First-principles data

* La3AgO6 (P2/m): SevenNet-0+D3(BJ) (machine-learned potential) VRH shear modulus G 39.45 GPa, E_VRH 104.3 GPa, Poisson's ratio (Voigt–Reuss–Hill average) 0.322, longitudinal wave speed c_L in a polycrystal 4.735 km/s, transverse elastic wave velocity in the polycrystal 2.428 km/s, Debye characteristic temperature from elastic data 325.4 K
* MgTl2CdF6 (P4/mmm), at 12 GPa: HSE06 cell length a 4.133 Å, lattice parameter c 8.152 Å, ρ 7.863 g/cm³, average nearest-neighbor distance 2.164 Å, shortest F nearest-neighbour distance 1.867 Å, maximum first-shell bond length around fluorine 2.067 Å
* SrYMg4Co2 (Amm2): MACE-MPA-0 (machine-learned potential) min. optical phonon freq. at Γ (imag. as negative) 77.96 1/cm
* Hf2ZrTi3Ge2Si (Amm2), at the lattice parameters of ZrNb2Ti3Ge2Si: vdW-DF-cx density of states N(E) averaged over approximately E_F ± 0.2 eV 0.555 states/eV per atom
* CoNiAg2 (P-6m2): TM magnetic moment per atom 0.53 Bohr magnetons per atom
* Ru3CuGa4 (R-3m): SevenNet-l3i5 (machine-learned potential) VRH shear modulus G 25.77 GPa, E_VRH 73.29 GPa, elastic stiffness constant C11 186.0 GPa, elastic stiffness constant C12 147.8 GPa, elastic stiffness constant C13 131.9 GPa, elastic stiffness constant C33 221.0 GPa
* Ga4TaNb3O16 (C2): HSE06 calculated min. direct gap 5.013 eV
* Sr3Ga (P4/mmm): r2SCAN (remark: doubtful) average band velocity magnitude at E_F 3.703 10⁵ m/s
* WZnAl2 (I4/mmm): SCAN density of states N(E) averaged over approximately E_F ± 0.2 eV 0.054 states/eV per atom
* ZnPbGe4N2 (P-6m2): PET-OMat-S (machine-learned potential) (remark: doubtful: it includes the strain energy of another functional's geometry) formation energy per atom 0.35 eV per atom
* BaAg2GeSSe3 (P1): r2SCAN formation energy per atom -0.87 eV per atom
* Pb2Pt2SSe3 (P4mm): HSE06 calculated band gap 0.00 eV